{"compound": "orthorhombic CsTiON", "space_group": "Pca21", "method": "DFT-r2SCAN", "abs(CQ) for Ti [MHz]": 17.8, "highest ν_NQR(Ti) [MHz]": 3.64, "EFG Vzz (O) [×10²¹ V/m²]": -0.68, "EFG asymmetry parameter η at the O site": 0.97, "abs(CQ) for O [MHz]": 0.422, "highest ν_NQR(O) [MHz]": 0.112}
{"compound": "CaHf2Ni9", "space_group": "R-3m", "method": "DFT-r2SCAN", "abs(CQ) for Hf [MHz]": 652, "highest ν_NQR(Hf) [MHz]": 140}
{"compound": "tetragonal intermetallic Ba2SrIn2", "space_group": "P4/mbm", "method": "DFT-r2SCAN", "abs(CQ) for Sr [MHz]": 31.1, "highest ν_NQR(Sr) [MHz]": 5.17, "EFG Vzz (In) [×10²¹ V/m²]": -10.5, "EFG asymmetry parameter η at the In site": 0.26, "abs(CQ) for In [MHz]": 196, "highest ν_NQR(In) [MHz]": 32.5}
{"compound": "Sr2Au7Ga2", "space_group": "C2/m", "method": "DFT-r2SCAN", "abs(CQ) for Ga [MHz]": 29.2, "highest ν_NQR(Ga) [MHz]": 15.0}